DFT results

## reduced-density amorphous InGaZnO4 (ρ = 5.53 g cm⁻³), In atom (bonded to 5 O; 3.59 Å from the defect) at an O vacancy holding two H (charge 0; as two H on metals; the missing O was bonded to 2 In and 1 Zn; nearest metals In at 2.0 Å, Zn at 2.1 Å, In at 2.1 Å, Zn at 3.6 Å and Zn at 3.6 Å)
HSE06 on r2SCAN geometries results
remark: such values missed their lab check, which had only other elements; a learned potential made the glass; the sign means little, as η is near 1
¹¹⁵In C_Q: 53 MHz

## amorphous 1:3:2 indium-gallium-zinc oxide, In atom (bonded to 5 O and 1 H; to 6 O without the defect; 1.95 Å from the defect) at interstitial H (charge -1; as H on metal; nearest metals Zn at 1.9 Å, In at 1.9 Å, Ga at 2.6 Å, In at 2.8 Å and Zn at 2.8 Å)
LAK on r2SCAN geometries results
remark: such values missed their lab check, which had only other elements; a learned potential made the glass; usually not the lowest form at this charge; includes a lasting rearrangement of the glass
¹¹⁵In C_Q: 160 MHz

## amorphous In2O3 (a-In2O3), In atom (with a share of the trapped electrons; neighbours O at 2.08, 2.17, 2.22 and 2.25 Å; nearest metal In at 3.04 Å; 1.56 Å from the defect) at an O vacancy (charge 0; the missing O was bonded to 4 In; nearest metals In at 1.6 Å, In at 1.8 Å, In at 2.4 Å, In at 2.5 Å and In at 3.7 Å)
HSE06 on r2SCAN geometries results
remark: such values missed their lab check, which had only other elements; a learned potential made the glass
¹¹⁵In C_Q: -178 MHz
quadrupole asymmetry parameter η: 0.20

## amorphous In-Ga oxide (In:Ga = 3:1), In atom (neighbours O at 2.07, 2.14, 2.20, 2.21 and 2.27 Å; H at 1.83 Å; nearest metal In at 3.04 Å; 1.83 Å from the defect) at an O vacancy holding two H (charge 0; as two H on metals; the missing O was bonded to 3 In; nearest metals In at 1.9 Å, In at 2.1 Å, In at 2.1 Å, In at 3.7 Å and In at 3.7 Å)
HSE06 on r2SCAN geometries results
remark: such values missed their lab check, which had only other elements; a learned potential made the glass
¹¹⁵In C_Q: -219 MHz
quadrupole asymmetry parameter η: 0.57

## amorphous In-Ga oxide (In:Ga = 1:5), In atom (bonded to 5 O; 2.95 Å from the defect) at an O vacancy holding two H (charge 0; as two H on metals; the missing O was bonded to 3 Ga; nearest metals Ga at 2.0 Å, Ga at 2.0 Å, Ga at 2.5 Å, Ga at 3.2 Å and Ga at 3.6 Å)
r²SCAN results
remark: such values missed their lab check, which had only other elements; a learned potential made the glass
¹¹⁵In C_Q: 252 MHz
quadrupole asymmetry parameter η: 0.52